DFT results

formula, space group, functional, result
SrFeIrP2, I-4m2, DFT (r2SCAN), states at the Fermi level 0.75 per eV per atom
AgBa2Cu, R3m, r²SCAN+rVV10, bulk modulus 18 GPa